First-principles data

1. CaCu2SiSeS3 in Cm: HSE calculated min. direct gap 2.95 eV